Calculated properties

PBEsol run on PbPd8Zn2 (#12) finished: density of states within about 0.4 eV of the Fermi level = 0.524 states/eV per atom
vdW-DF2 run on Al7Au2Y3 (#166) finished: formation energy = -0.58 eV per atom